rhombohedral Mn$_{3}$Co$_{3}$Si$_{2}$ (R3m) was studied in DFT-r2SCAN, where its μ_0M_s equals 1.04 T and its DOS spin polarization at E$_{F}$ equals 100 %. Within DFT-r2SCAN, tetragonal Gd$_{2}$Pd$_{2}$O$_{5}$ (P4$_{2}$/m) is found to have a volume of 12.8 Å³ per atom.